Simulation summary

We ran RPBE on ScN (scandium mononitride) [Fm$\bar{3}$m] (in shear on (111) along [11-2], other stresses relaxed) (remark: past the first instability in r2SCAN) and found that its τ$_{true}$ at shear strain γ = 10.5% is 14.6 GPa, its τ$_{true}$ at shear strain γ = 14% is 19.0 GPa, its τ$_{true}$ at shear strain γ = 17.5% is 23.0 GPa, its τ$_{true}$ at shear strain γ = 21% is 26.5 GPa, its τ$_{true}$ at shear strain γ = 24.5% is 29.4 GPa and its τ$_{true}$ at shear strain γ = 28% is 31.7 GPa.